revPBE run on Co2HfSi2 (I4/mmm) finished: DOS within ~0.4 eV of EF = 0.594 states/eV per atom
PBEsol run on orthorhombic ordered Sr1.5Ca0.5ZnN2 (Amm2, #38) finished: K0 = 75 GPa
r²SCAN run on orthorhombic vanadium tin oxide (VSnO4) (Cmmm, #65) finished: magnetic moment = 0.2 μB per atom
PBEsol run on ε-FeSi-type nickel monosilicide(001) slab, 8.9 Å film finished: vacuum work function = 4.8 eV; vs experiment: NiSi (Pnma): work function = 4.82 eV